Simulation summary

Within HSE06 ΔSCF on r2SCAN+rVV10 geometries, an Al atom (bonded to 3 C, and to O of the surface) of intact adsorbed AlEt3 on bare MgO(100) (coverage 0.71 per nm²) (remark: its lab check passed, but had no case like this; its calibration, in a metal, may not carry over) is found to have a core-level Al 2p3/2 binding energy (from the vacuum level of the adsorbate-free surface, calibrated to one measured line) of 76.50 eV.